W₂Mo₃Si₃(141) surface in Ibam, orthorhombic by r²SCAN => electron work function 4.39 eV